First-principles data

Task: estimate the HSE06 on r2SCAN geometries result for an In atom (bonded to 5 O; 3.68 Å from the defect) at an O vacancy (charge 0; the missing O was bonded to 3 In; nearest metals In at 1.7 Å, In at 1.9 Å, In at 2.0 Å, Zn at 3.1 Å and Zn at 3.4 Å) in underdense amorphous InGaZnO$_4$ of density 4.75 g/cm³ (remark: such values missed their lab check, which had only other elements; a learned potential made the glass).
Answer: ¹¹⁵In NQCC (C_Q) 429 MHz